DFT results

transition-state theory on r2SCAN+rVV10 (no better than guessing on published processes) run on bare Mo(110) vs. amorphous Si3N4, NH2 and NH densities 4.3 and 4.3 nm⁻², initial uptake of Mo(CO)6 after the inhibitor butylamine (100 Pa; a full layer wherever it stays), p_precursor = 10 Pa (remark: this method missed its lab check on sticking probabilities; first steps on ideal surfaces, not a film's selectivity; one patch of a glass that a learned potential made; the slab has a lower form; this approach missed its lab check on selectivity; uptake on Si3N4 may be too low) finished: log10 of the uptake rate on Mo(110) over that on Si3N4 (150 °C) = -26.5